| crystal | symmetry | theory | electron affinity of the monolayer [eV] | monolayer thickness t (top to bottom atomic plane) [Å] | interlayer distance in the bulk crystal [Å] | min. interlayer contact length [Å] |
|---|---|---|---|---|---|---|
| monoclinic C10H14Cu2I2N4Se2 | P21/c | r2SCAN+rVV10 | 0.57 | 10.63 | 9.54 | 2.47 |